SnSi2 (#44), applied [010]–[001] shear of +3.38% by rev-vdW-DF2 → hole effective mass (harmonic mean over directions) 0.127 m₀, total energy per atom referenced to zero strain 4.847 meV atom⁻¹, τ 1.819 GPa
In3GaAl2N6 (P3m1), +1.5% uniaxial strain along [1-100], other dimensions held by PBEsol → hole effective mass (harmonic mean over directions) 0.490 m₀, total energy per atom referenced to zero strain 2.194 meV atom⁻¹, σ (uniaxial, tension positive) 3.767 GPa
KCNSe (#57) by PBEsol (remark: doubtful) → hole effective mass (harmonic mean over directions) 1.328 m₀
PbMg2Se3 (P-3m1) by LDA (VWN)+SOC → hole effective mass (harmonic mean over directions) 0.251 m₀